Computed values

| formula | functional | remark | activation energy of the solute's diffusion [eV] |
|---|---|---|---|
| antimony in silver at −1.4 GPa and 375 °C | PBEsol energies in the five-frequency model | positive pressure is hydrostatic tension | 1.70 |
| aluminum in copper at −0.9 GPa and 600 °C | PBEsol energies in the five-frequency model | positive pressure is hydrostatic tension | 2.12 |